Calculated properties

amorphous In-Zn oxide (In:Zn = 5:1), O atom (bonded to 3 In and 1 Zn; 3.81 Å from the defect) at an O vacancy holding two H (charge +2; as one H on metal and a hydroxyl; the missing O was bonded to 2 In and 1 Zn; nearest metals Zn at 1.8 Å, In at 2.2 Å, In at 2.5 Å, In at 3.4 Å and In at 3.4 Å) by r²SCAN (remark: such values missed their lab check; a learned potential made the glass) => C_Q(¹⁷O) 3.26 MHz, quadrupolar asymmetry 0.89
low-density non-crystalline InGaZnO4 (mass density 5.24 g/cm³), O atom (bonded to 4 In; 3.48 Å from the defect) at interstitial H (charge -1; as a hydroxyl; nearest metals Zn at 2.6 Å, In at 2.7 Å, Ga at 3.4 Å, Ga at 3.5 Å and Zn at 3.6 Å) by HSE06 on r²SCAN geometries (remark: such values missed their lab check; a learned potential made the glass; metals trap two of the electrons, and in HSE06 such forms are almost never as stable as charge +1; includes a lasting rearrangement of the glass) => C_Q(¹⁷O) 2.44 MHz